Simulation summary

## BaGaAlSe$_4$ (P4/nbm)
DFT-r2SCAN results
conduction-band effective mass: 0.34 m_e

## CdZn4Se2Te3 (R3m), +1% uniaxial strain along [1-100]
DFT-r2SCAN results
remark: without LO-TO splitting
top zone-centre optical mode: 223 1/cm